Calculated properties

Calculations on a neutral Ge vacancy (next to 2 Ge, 4 Sc and 3 Y) in YScGe2 (Pmc21) (32-atom cell, from the pure elements) with DFT (PBEsol) yield a ΔEf of 2.43 eV. With HLE17, we obtain for GaSi3C3N (Pm, No. 6) a calculated maximum gap around the Fermi energy of 3.460 eV and a calculated energy gap between occupied and unoccupied states of 3.460 eV. Calculations on palladium at the nickel position (site 1 of 4) in Ni9In2Sn (P4/mmm, No. 123) (1-in-36 replacement) with DFT (PBEsol) yield a spin polarization near EF of -20.01 %. With rev-vdW-DF2, we obtain for neutral antimony on the palladium site (site 2 of 2) in Pd6InSb (P-6m2, No. 187) (supercell of 24 atoms) a N(E) within ~0.4 eV of EF of 0.475 states/eV per atom.